Simulation summary

[r2SCAN+U] Ba7Cr(BO3)6 (P-1): maximum phonon frequency = 1342 cm⁻¹, highest LO phonon frequency at Γ = 1341 cm⁻¹, average phonon frequency = 445 cm⁻¹, Debye characteristic temperature from the first moment of the phonon spectrum = 855 K, largest phonon band gap = 173 cm⁻¹, zero-point energy (ZPE) = 82.8 meV/atom
[r2SCAN meta-GGA] Mg2 N4 Si1 Sn1 (#121): maximum phonon frequency = 864 cm⁻¹, highest LO phonon frequency at Γ = 864 cm⁻¹, average phonon frequency = 462 cm⁻¹, Debye characteristic temperature from the first moment of the phonon spectrum = 886 K, largest phonon band gap = 58 cm⁻¹, zero-point energy (ZPE) = 85.8 meV/atom
[r2SCAN meta-GGA] ordered Mg0.75Hg0.25O (#65): maximum phonon frequency = 639 cm⁻¹, highest LO phonon frequency at Γ = 639 cm⁻¹, average phonon frequency = 307 cm⁻¹, Debye characteristic temperature from the first moment of the phonon spectrum = 589 K, largest phonon band gap = 0 cm⁻¹, zero-point energy (ZPE) = 57.1 meV/atom
[r2SCAN+U] O7 P2 V1 (#43): maximum phonon frequency = 1362 cm⁻¹, highest LO phonon frequency at Γ = 1360 cm⁻¹, average phonon frequency = 533 cm⁻¹, Debye characteristic temperature from the first moment of the phonon spectrum = 1023 K, largest phonon band gap = 101 cm⁻¹, zero-point energy (ZPE) = 99.1 meV/atom
[r2SCAN meta-GGA] α-niobium dioxide (#88): maximum phonon frequency = 778 cm⁻¹, average phonon frequency = 361 cm⁻¹, Debye characteristic temperature from the first moment of the phonon spectrum = 692 K, largest phonon band gap = 74 cm⁻¹, zero-point energy (ZPE) = 67.1 meV/atom, c_v at 298 K = 0.458 J/(g K); vs lab value: Debye temperature 597.1 K (tetragonal, 298 K, from elastic constants, Hill average from single-crystal constants, ultrasonic pulse)
[r2SCAN meta-GGA] Au1 Sb1 Yb1 (#186) (remark: may be too low, without LO-TO splitting): maximum phonon frequency = 155 cm⁻¹
[r2SCAN+rVV10] RhSbS4 (C2/m): maximum phonon frequency = 367 cm⁻¹, highest LO phonon frequency at Γ = 365 cm⁻¹, average phonon frequency = 242 cm⁻¹, Debye characteristic temperature from the first moment of the phonon spectrum = 463 K, largest phonon band gap = 9 cm⁻¹, zero-point energy (ZPE) = 44.9 meV/atom
[r2SCAN meta-GGA] ZnSc2S4 (Fd-3m): maximum phonon frequency = 404 cm⁻¹, highest LO phonon frequency at Γ = 400 cm⁻¹, average phonon frequency = 222 cm⁻¹, Debye characteristic temperature from the first moment of the phonon spectrum = 426 K, largest phonon band gap = 0 cm⁻¹, zero-point energy (ZPE) = 41.3 meV/atom